DFT results

crystal, symmetry, system, functional, remark, result
monoclinic Si2CN4, "Pc, #7", "substitutional niobium on the silicon site (Nb_Si), 1/8 substitution", PBEsol, doubtful: it relaxed to a cell whose proportions differ from the given one's by over 8%, computed largest Eg near the Fermi energy 2.632 eV; computed ε(lowest unoccupied) − ε(highest occupied) 0.162 eV
rhombohedral HfScN2(11-20) surface, "R-3m, #166", 7.9 Å slab, PBEsol, -, specific surface energy 3.10 J/m^2
AgCu5, Cmmm, -, PBEsol, -, electronic density of states near the Fermi level (within about 0.4 eV) 0.294 states/eV per atom
tetragonal Sn3AuSb2, "I4/mmm, #139", "substitutional magnesium on the tin site (Mg_Sn) (next to 4 Au and 2 Sb), 1/15 substitution", optB88-vdW, doubtful: it includes the strain energy of another functional's geometry, substitution energy E_sub -0.34 eV
Na2MnSiO4, Pc, -, PBEsol+DMFT, -, largest paramagnetic-state d-shell local moment at long times 4.831 μ_B; highest instantaneous on-site magnetic moment of the d electrons 4.848 μ_B
rhombohedral VTi2WC4, "R-3m, #166", "substitutional iron on the tungsten site (Fe_W), 1/4 substitution", r²SCAN+rVV10, -, electronic density of states near the Fermi level (within about 0.4 eV) 0.340 states/eV per atom
tetragonal Ni4ScMg3(110) surface, "P4/mmm, #123", 4.4 Å slab, BLYP, -, E_vac − EF 2.50 eV
BaPt2CuGa4, R-3m, "neutral Pt-on-Ga antisite (10-fold site), 32-atom cell", vdW-DF2, -, electronic density of states near the Fermi level (within about 0.4 eV) 0.402 states/eV per atom
Pd5Ni, R32, "Cd substituting for Pd (next to 3 Ni and 9 Pd), 1 in 20", r²SCAN-L, -, electronic density of states near the Fermi level (within about 0.4 eV) 1.410 states/eV per atom; spin polarization near EF -35.56 %; net spin magnetisation per cell 8.524 μ_B; maximum site-projected spin moment 1.026 μ_B
C15 Rh2La, "Fd-3m, #227", "substitutional gold on the rhodium site (Au_Rh), 1/16 substitution", HISS, "doubtful: the average over energy may be far from the value at the Fermi level itself, and can even change the other way", electronic density of states near the Fermi level (within about 0.4 eV) 0.413 states/eV per atom
triclinic Pb7S4Se3, "P1, #1", -, HSE06, -, computed largest Eg near the Fermi energy 0.680 eV; computed ε(lowest unoccupied) − ε(highest occupied) 0.680 eV
monoclinic Ca4PAsBr2, "P2/m, #10", "substitutional selenium on the bromine site (Se_Br) (site 2 of 2), 1/8 substitution", HSE06, "doubtful: a hybrid seldom loses a moment, so this one has probably kept a false state from its start", computed largest Eg near the Fermi energy 1.872 eV; computed ε(lowest unoccupied) − ε(highest occupied) 0.000 eV; net spin magnetisation per cell 0.000 μ_B; maximum site-projected spin moment 0.000 μ_B
Y4Ag, I4/m, -, r2SCAN, -, unit cell dimension a 8.940 angstrom; c 3.690 angstrom
triclinic Zn8CdMgTe10, "P1, #1", "neutral hydrogen interstitial (H_i), periodic cell with 40 atoms", r2SCAN, doubtful, computed largest Eg near the Fermi energy 0.932 eV
rhombohedral lutetium oxyfluoride, "R-3m, #166", -, HSE06, -, computed Eg 6.87 eV
Cu2ZnSnS4, I-42m, "Re substituting for Sn, 1 in 5", PET-OMat-S (machine-learned potential), -, substitution energy E_sub 1.90 eV